DFT results

Compound, Space group, observed, Functional, Static dielectric constant
Be2PN3, Cmc21, -, r2SCAN, 8.7
MgN2SrZn, "P3m1, no. 156", -, r2SCAN, 16.9
As2NiRb2, "Cmcm, no. 63", -, r2SCAN+rVV10, 11.5
GePbTe2, "R3m, no. 160", -, r2SCAN+rVV10, 292.1
CuO3Ti, "P-1, no. 2", -, "r2SCAN+U, with HSE06's ε∞", 21.4
BaNbO2N, P31, -, r2SCANh, 37.2
O4SeTi, "C2/c, no. 15", -, r2SCAN+D4, 27.5
F6HfZn, "Fm-3m, no. 225", -, PBE0, 6.3
Li2MgO4Ti, "Pc, no. 7", "Li2MgO4Ti (rock salt structure, Fm-3m): static permittivity = 17.25 (ceramic, at about 9.86 GHz, sintered at 1360 C)", r2SCAN, 6.8
Sr3Be4Si4B4O21, P21, -, r2SCAN, 10.5
AuNa, "Fm-3m, no. 225", -, r2SCANh, 10.4
CaIn2O4, "Fd-3m, no. 227", -, r2SCANh, 9.0
Na2S5SiZn2, "P21, no. 4", -, r2SCAN, 8.0
Ca2ScTaO6, P21/m, -, r2SCAN, 42.3
BiIn2S4, "P4/nnc, no. 126", -, r2SCAN, 14.7
wolframite-type MgWO4, P2/c, "static permittivity = 18 (298 K, eps11 component, 5-500 kHz)", r2SCAN+U, 13.3